{"compound": "gas-phase reaction MnCp(CO)2(PF3) → MnCp(CO)(PF3) + CO", "method": "r²SCAN-D4//PBE0-D3(BJ)", "remark": "this method missed its lab check; a ground state's spin is unsure", "enthalpy of bond dissociation at 298 K [kJ/mol]": 251.0}
{"compound": "gas-phase reaction ScCp2(tBu) → ScCp2 + tBu", "method": "PBE0-D3(BJ)", "remark": "not checked against measurements", "enthalpy of bond dissociation at 298 K [kJ/mol]": 184.2, "reaction entropy change at 298 K, 1 bar [J/(mol K)]": 224}
{"compound": "gas-phase reaction Ba(tfac)2 → Ba(tfac) + tfac", "system": "tfac: trifluoroacetylacetonato", "method": "r²SCAN-D4//PBE0-D3(BJ)", "remark": "not checked against measurements", "enthalpy of bond dissociation at 298 K [kJ/mol]": 463.3}
{"compound": "gas-phase reaction HfCl2(NMe2)2 → HfCl(NMe2)2 + Cl", "method": "ωB97M-V//PBE0-D3(BJ)", "remark": "not checked against measurements", "enthalpy of bond dissociation at 298 K [kJ/mol]": 532.6, "ΔrG (298 K, 1 bar) [kJ/mol]": 493, "ΔrG (500 K, 1 bar) [kJ/mol]": 466, "ΔrG (700 K, 1 bar) [kJ/mol]": 439}
{"compound": "gas-phase reaction GeMe3(NHiPr) → GeMe3 + NHiPr", "method": "CCSD(T)//PBE0-D3(BJ)", "remark": "not checked against measurements", "enthalpy of bond dissociation at 298 K [kJ/mol]": 351.6}
{"compound": "the gas-phase reaction In(OAc) → In + OAc", "method": "PBE0-D3(BJ)", "remark": "not checked against measurements; spin-orbit coupling is treated only roughly", "enthalpy of bond dissociation at 298 K [kJ/mol]": 404.4, "reaction entropy change at 298 K, 1 bar [J/(mol K)]": 122}
{"compound": "gas-phase reaction NiCl2(NCMe) → NiCl2 + MeCN", "system": "NCMe: acetonitrile", "method": "PBE0-D3(BJ)", "remark": "this method missed its lab check", "enthalpy of bond dissociation at 298 K [kJ/mol]": 89.1, "reaction entropy change at 298 K, 1 bar [J/(mol K)]": 100}
{"compound": "gas-phase reaction Zr(NH2)3(NMe2) → Zr(NH2)2(NMe2) + NH2", "method": "r²SCAN-D4//PBE0-D3(BJ)", "remark": "not checked against measurements", "enthalpy of bond dissociation at 298 K [kJ/mol]": 390.1}
{"compound": "the gas-phase reaction SnCl4(NH2Me) → SnCl4 + MeNH2", "method": "ωB97M(2)//PBE0-D3(BJ)", "remark": "not checked against measurements", "enthalpy of bond dissociation at 298 K [kJ/mol]": 77.9}
{"compound": "gas-phase reaction PH2 → PH + H", "method": "ωB97M-V//PBE0-D3(BJ)", "enthalpy of bond dissociation at 298 K [kJ/mol]": 326.2, "ΔrG (298 K, 1 bar) [kJ/mol]": 297, "ΔrG (500 K, 1 bar) [kJ/mol]": 276, "ΔrG (700 K, 1 bar) [kJ/mol]": 255}
{"compound": "the gas-phase reaction CF3I → CF3 + I", "method": "CCSD(T)//PBE0-D3(BJ)", "enthalpy of bond dissociation at 298 K [kJ/mol]": 220.4}
{"compound": "gas-phase reaction Ru(CO)4(SMe2) → Ru(CO)3(SMe2) + CO", "method": "ωB97M(2)//PBE0-D3(BJ)", "remark": "this method missed its lab check", "enthalpy of bond dissociation at 298 K [kJ/mol]": 122.0}